Calculated properties

compound, symmetry, system, theory, remark, result
surface reaction Hf(CH3)2(ads) + H(ads) → Hf(CH3)(ads) + CH4(ads) on Si-terminated HfSi(210) (lattice parameters b < c < a), -, -, harmonic transition-state theory on optB88-vdW//rev-vdW-DF2, "the same calculation in rev-vdW-DF2 missed its lab check on barriers; the saddle is only one stage's, and another may be higher; a lower minimum lies just before the saddle; DFT didn't follow the whole path", log10 of the forward reaction rate per site in s⁻¹ at unit coverages and 200 °C 2.1; log10 of the forward reaction rate per site in s⁻¹ at unit coverages and 300 °C 4.0; log10 of the forward reaction rate per site in s⁻¹ at unit coverages and 400 °C 5.3
"hydroxylated α-cristobalite SiO2(101) (single silanols, 4.9 OH/nm²)", -, "band of the O-H stretch of weakly hydrogen-bonded OH bonded to Si (the higher in wavenumber of 2 such; 2 modes per cell) at the reacting site before the step O-SiMe3* + SiCl4 → O-SiCl3* + SiMe3Cl (earlier: SiMe3(NMe2) binds at O-H and loses NMe2 as HNMe2), 1.6 nm² supercell", HSE06-D3(BJ), such values missed their lab check in r2SCAN+rVV10, harmonic band position averaged over modes with intensities as weights 3824 1/cm
CH3CH2CH3* → CH3CH2CH2* + H* on the Si-terminated Mo5Si3(110) surface, -, -, harmonic transition-state theory on optB88-vdW//rev-vdW-DF2, the same calculation in rev-vdW-DF2 missed its lab check on barriers, "log10(kf/s⁻¹) at 200 °C 0.6; log10(kf/s⁻¹) at 300 °C 2.5; log10(kf/s⁻¹) at 400 °C 3.8; log10 kb (s⁻¹ per site, unit coverages) at 300 °C 1.6; log10 of the fraction of gas-phase collisions with the surface that lead to reaction at 300 °C -9.2"
zinc-blende SiGe, -, "Sb_Si–V_Si, atomically ordered alloy, net magnetization 2 μB/cell (q = -1), 1 μB/cell (q = -2)", HISS, the same atoms are lower as another defect; the spin is unsure; it has rearranged away from the named sites; one vibration describes it poorly; such values missed their lab check, "effective phonon energy ħΩ in charge state -1, along the -1/-2 configuration coordinate 14 meV; Huang–Rhys factor in charge state -2, starting from the geometry of charge state -1 42; effective phonon energy ħΩ in charge state -2, along the -1/-2 configuration coordinate 15 meV"
trigonal Al3Ni2, P-3m1, "vacancy-mediated migration of Rh, substitutional on the Ni site, paired with V_Ni", DFT-r2SCAN, this method missed its lab check, Q at fixed vacancy concentration 2.69 eV
4H-SiC, P63mc, "Mo on Si's site, 4H polytype, charge 0, spin 1, on the quasi-cubic site of Si, about C3v symmetry, nucleus: Si with 4 C at 1.86 to 1.89 Å, 3.12 Å from the atom with the most spin, mean of 9 alike", DD-PBE0 on HSE06 geometries, -, Voronoi atomic spin population ρ 0.019 electrons
reaction (Cp)* → cyclo[CCHCHCHCH]* + H* on Al-terminated RuAl(100) precovered with 3.7 I per nm², -, 1.07 nm² surface supercell, harmonic transition-state theory on rev-vdW-DF2, this method missed its lab check on clean surfaces' barriers, "log10(kf/s⁻¹) at 200 °C -7.7; log10(kf/s⁻¹) at 300 °C -4.1; log10(kf/s⁻¹) at 400 °C -1.6; log10 kb (s⁻¹ per site, unit coverages) at 300 °C 0.4"
A-La2O3, -, "Al_La–Al_La, charge +1, spin 1/2, about C1 symmetry, nucleus: Al with 4 O at 1.77 to 1.86 Å and 1 Al at 2.65 Å, part of the defect, 5.96 Å from the atom with the most spin", DFT-HSE06, the isotropic part lacks core polarization, smallest-magnitude principal component of A(²⁷Al) -0.12 MHz; aluminum-27 A-tensor principal value ranked second by magnitude -0.14 MHz; largest-magnitude principal value of the ²⁷Al hyperfine tensor 0.15 MHz
"CH4-adsorbed hydroxylated m-ZrO2 (001) surface, 7.5 bridging OH groups/nm²", -, "non-dissociative adsorption, θ = 0.93 nm⁻²", HSE06-D3//r2SCAN+rVV10, not checked against measurements, adsorption energy E_ads (negative = exothermic) -0.25 eV
H2 on pristine rutile-type TiO2(110), -, "non-dissociative adsorption, θ = 0.87 nm⁻²", rev-vdW-DF2//r2SCAN+rVV10, depends on the slab's thickness, adsorption energy E_ads (negative = exothermic) -0.15 eV
amorphous Ti37Al27C36 with one added Re atom, -, "seeded in the largest open-volume sites and relaxed, site-averaged", RPBE on r2SCAN geometries, "the same calculation in r2SCAN missed its lab check; a learned potential made the glass; an estimate, as the glass settled further at some sites; single hops understate the barrier to diffusion", "solution energy at the saddle point of the lowest-barrier hop, relative to bulk Re 1.39 eV"
anatase cell of 16 TiO2 units in which vanadium replaces 1 of the titanium atoms and nitrogen replaces 1 of the oxygen atoms, -, "lowest-energy configuration found, zero stress, SG Pm, ideal anatase axes a ≤ b, single-domain, 0 K, strain held fixed", DFT (LDA), the same calculation in r2SCAN+rVV10 missed its lab check, "relative permittivity εr in the b direction from the D–E chord between ±1 MV/cm 50.8; polarisation response to a 1 MV/cm field along b, in the less polarisable sense 4.40 μC/cm2; stored energy density U under an electric field of 1 MV/cm in the less polarizable sense along b 2.20 J/cm³; induced dipole moment per unit volume at 1 MV/cm along the dielectrically softer sense of b 4.42 μC/cm2; stored energy density U under an electric field of 1 MV/cm in the more polarizable sense along b 2.21 J/cm³"
cubic diamond (C), -, "Mg_C–Sn_C, charge -1, spin 1/2, about C1 symmetry, nucleus: C with 4 C at 1.51 to 1.55 Å, 2.26 Å from the atom with the most spin", DFT-HSE06, -, A(¹³C) principal value (smallest in magnitude) 28.8 MHz; middle principal component of the carbon-13 HFC tensor (ordered by magnitude) 28.8 MHz; largest-magnitude principal value of the ¹³C hyperfine tensor 34.6 MHz; core-polarization contribution to the ¹³C isotropic hyperfine coupling constant -0.90 MHz
bare TiC(100) surface, -, "ordered monolayer of the phosphonic acid C12H27O3P (R-PO(OH)2 → RPO3H* + ½ H2, R = dodecyl), Γ = 3.06 molecules nm⁻², 2/cell", rev-vdW-DF2, this kind of calculation missed its lab check, "adlayer thickness from the outermost atom of the uncoated surface to that of the adsorbates, disregarding hydrogen 11.3 Å"
cubic BN, F-43m, "B_N defect, charge +3, spin 1/2, about C1 symmetry, nucleus: N with 4 B at 1.55 to 1.58 Å, 2.02 Å from the atom with the most spin", DFT-HSE06, this charge is never the stable one, isotropic hyperfine parameter A_iso of ¹⁴N 30.4 MHz; axial part b of the ¹⁴N hyperfine interaction (A∥ = a_iso + 2b) 6.55 MHz; ¹⁴N NQCC 0.80 MHz; η 0.44; Voronoi atomic spin population ρ 0.108 electrons; s-orbital spin population in the atom's PAW sphere 0.011 electrons
an O vacancy with added F near the interface of Al2O3 on As-terminated GaAs(001), -, "1.8 Å into the amorphous Al2O3 from interface 1, the upper As-terminated (001) face of GaAs against Al2O3", DFT-HSE06, one site in one model; not checked against measurements, "fluorine binding energy referenced to the free atom (Fermi energy at the GaAs valence-band maximum, positive if favourable) 5.81 eV"
amorphous In-Ga-Zn oxide (In:Ga:Zn = 1:3:2), -, "Ga atom (bonded to 4 O; 2.53 Å from the defect) at an O vacancy (charge +2; the missing O was bonded to 1 In and 2 Ga; nearest metals Ga at 2.4 Å, In at 2.5 Å, Ga at 2.5 Å, Zn at 2.9 Å and Zn at 3.3 Å)", LAK on r2SCAN geometries, such values missed their lab check; a learned potential made the glass, ⁷¹Ga NMR quadrupolar coupling parameter C_Q -29.7 MHz
Si2CN4, Aea2, Sb on C's site, r2SCAN with HSE06 band edges + a polaron self-interaction correction, the host's gap may be too narrow; this method missed its lab check, acceptor ionization energy (0/-) 2.39 eV; Ec − ε(0/-) 3.39 eV
bare Ir(111), -, "ordered monolayer of the phosphonic acid C11H25O3P (R-PO(OH)2 → RPO3H* + ½ H2, R = undecyl), 4.49 molecules per nm², 2 per cell", rev-vdW-DF2, not checked against measurements, work function of the bare surface 5.78 eV
zirconium at the Σ5 (310)[001] symmetric tilt grain boundary in fcc aluminum, -, areal solute density 1/1.01 nm⁻², DFT-r2SCAN, not checked against measurements; may depend on the cell's size, "E_seg^FS (substitutional site in bulk Al → as-cleaved surface site, negative = bound) 0.56 eV"
monoclinic HfO2, -, "Sr_Hf–Zr_Hf, charge -1, spin 1/2, about C1 symmetry, nucleus: O with 1 O at 2.09 Å and 4 Hf at 2.18 to 2.42 Å, 2.09 Å from the atom with the most spin", PBEsol on HSE06 geometries, -, ¹⁷O Fermi contact term -59.9 MHz; anisotropic part b of the ¹⁷O hyperfine interaction (A∥ = a_iso + 2b) -59.9 MHz; e²qQ/h for ¹⁷O -5.57 MHz; Voronoi atomic spin population ρ 0.380 electrons
amorphous Ni50Zr50 with one added Bi atom, -, "seeded in the largest open-volume sites and relaxed, site-averaged", RPBE on r2SCAN geometries, the same calculation in r2SCAN missed its lab check; a learned potential made the glass; single hops understate the barrier to diffusion, energy barrier of the most facile single hop 1.15 eV
w-AlN, -, "Ga_Al–V_N, charge +2, spin 1/2, about Cs symmetry, nucleus: Al with 4 N at 1.87 to 1.91 Å, 3.02 Å from the atom with the most spin, mean of 2 alike", PBEsol on HSE06 geometries, "the sign means little, as η is near 1", ²⁷Al quadrupolar coupling constant 2.58 MHz
diamond cubic Si, Fd-3m, "Cl_i defect, charge 0, spin 1/2, about C2 symmetry, nucleus: Si with 4 Si at 2.34 to 2.36 Å, 5.43 Å from the atom with the most spin, mean of 2 alike", DFT-HSE06, the cell is far too small for this state; sensitive to the k-mesh; the isotropic part lacks core polarization, ²⁹Si HFC Axx (principal value of smallest magnitude) -19.0 MHz; ²⁹Si principal hyperfine coupling constant (intermediate in magnitude) -19.3 MHz; ²⁹Si A-tensor eigenvalue of greatest magnitude -21.6 MHz
monoclinic (P21/c) Hf0.5Zr0.5O2 with Ba on 6.25% of the cation sites and Nb on 12.5% of the cation sites, -, "stress-free, one quasi-random Hf13Zr13Nb4Ba2O64 cell", DFT-HSE06, not checked against measurements; the monoclinic phase is strongly distorted, mean high-frequency relative permittivity 4.47
monoclinic (P21/c) HfO2 with uncompensated vacancies on 3.12% of the O sites, -, "clamped to the polar phase's (111) plane at 0% biaxial strain, in its own lowest orientation, Hf32O62 cell", HSE06 on r2SCAN+rVV10 geometries, not checked against measurements; the monoclinic phase is strongly distorted, "highest occupied energy level vs. that of the ferroelectric Pca2_1 film, aligned on the anions 0.34 eV; conduction band edge relative to that of the polar Pca21 film, with levels aligned at the anions 0.28 eV"
H-decorated N_Si near the (001) Si–HfO2 interface, -, "1.8 Å inside the Si from interface 1, where its top (001) surface meets HfO2", DFT-r2SCAN, one site in one model; one charge is only metastable; the passivant doesn't stay bonded at the defect; includes a wider rearrangement of the stack; its depth differs with its charge; the same calculation in HSE06 missed its lab check, defect level (+2/0) above EV of silicon -1.71 eV; defect level (+1/0) above EV of silicon -3.26 eV; defect level (0/-1) above EV of silicon 1.94 eV
"amorphous Si2N2O slab with 1.7 NH2, 3.4 OH and 3.4 NH per square nanometre, after adsorbing 6.8 HF per square nanometre", -, "removal of one surface atom as NH3(g), surface unit cell of 1.18 nm²", r2SCAN+rVV10, "not checked against measurements; a rebuilt layer, which a real surface needn't reach; an upper bound; one patch of a glass that a learned potential made; the starting surface has a lower form", "energy required for removal at the least strongly held site found, any ligands being taken from the surface 0.60 eV"
gaseous Al(OiPr), -, name: isopropoxoaluminium, binary-encounter-Bethe (BEB) theory on G0W0 levels//ωB97X-D3(BJ), not checked against measurements, incident electron energy at maximum ionization cross section 69 eV
a bilayer of SnSSe (Se-Sn-S from the bottom) on SnSSe (S-Sn-Se from the bottom) in AbC BcA stacking, -, "sites lettered from the bottom, anions in capitals", HSE06 on r2SCAN+rVV10 geometries, not checked against measurements, calculated band-gap energy 1.46 eV
diffusion of the interstitial N in bulk fluorite NiSi2, -, -, DFT-r2SCAN, not checked against measurements, migration energy barrier 0.41 eV
V_O+H complex in a-InSnO with In:Sn = 9:1, -, site mean, HSE06 (relaxed in HSE06), a learned potential made the glass; not checked against measurements, "reaction energy (eV/H) for vacancy filling from gaseous H2, empty q = 0, filled q = +1, Fermi level pinned at the CBM, negative = favorable -0.72 eV; reaction energy (eV/H) for vacancy filling from gaseous H2, empty q = +2, filled q = +1, Fermi level pinned at the CBM, negative = favorable 0.12 eV"